crystal, method, nearest-neighbor distance from adsorbate Ni to surface Ni [Å], nearest-neighbour C_ads–Ni_surf distance [Å], longest nickel-carbon bond length in the adsorbate [Å], largest C-C bond length inside the adsorbate [Å]
Ni(CH2CHCH)Cp adsorbed on Ni(111), rev-vdW-DF2, 2.36, 1.99, 2.15, 1.46